First-principles data

LuNaO2(10-17) (R-3m, rhombohedral) | r²SCAN | surface energy σ: 1.0 J m-2
AuY(130) (Cmcm, orthorhombic) | r2SCAN+rVV10 | surface energy σ: 1.4 J m-2
RhKAsF (P4/mmm, tetragonal) | r2SCAN+rVV10 | ρ_calc: 4.72 g/cm3 | E_coh: 3.74 eV/atom | DOS at the Fermi level: 0.497 per eV per atom
Ga4Cu6S9 (Cm, monoclinic) | r²SCAN | magnetization M: 0.0 μ_B/atom